clean Si(001)-(2×1) surface, band of the symmetric Si-H stretch of SiH3 bonded to Si (one mode per cell) at the reacting site after the step SiH4(g) → SiH3* + H* (at the two atoms of one dimer (bare Si and bare Si)), computational cell 2.4 nm² in area by GGA-PBEsol (remark: the product may have lower forms) -> harmonic vibrational wavenumber ν̃ 2130 cm^-1